Formula	Symmetry	Case	Functional	Remark	Highest-frequency Γ mode without LO–TO splitting [1/cm]
orthorhombic TiTaRu2	#63	-	GGA-PBEsol	without LO-TO splitting	251
Pb2VO4	I4/mmm	-	r²SCAN	without LO-TO splitting	526
MgCdSSe	Pmm2	at 1.5 GPa	GGA-PBEsol	without LO-TO splitting	352
Ca2Rh3Mg	R-3m	-	PET-OMat-S (machine-learned potential)	without LO-TO splitting	335
tetragonal In4PAs2Sb	#111	-	GFN1-xTB (tight binding)	without LO-TO splitting	318
Cs2ThBr5I	I4mm	+1.6% uniaxial strain along [100], other dimensions held	PET-MAD-S 1.6 (machine-learned potential)	without LO-TO splitting	179
chalcopyrite ZnSiAs2	#122	-	r²SCAN	without LO-TO splitting	396
rhombohedral MgCN2	#166	biaxial ε∥ = -1%, (11-20) plane	r²SCAN	without LO-TO splitting	2192
rhombohedral GeSiCSn	#160	-	r²SCAN	without LO-TO splitting	721
Ag2La2ON3	Pm	-	r²SCAN	without LO-TO splitting	520
chalcopyrite AgAlTe2	-	under uniaxial strain of -0.8% in the [110] direction	GGA-PBEsol	without LO-TO splitting	313
monoclinic Sr6S5Se	#12	biaxial ε∥ = +2.25%, (001) plane	MACE-MPA-0 (machine-learned potential)	without LO-TO splitting	209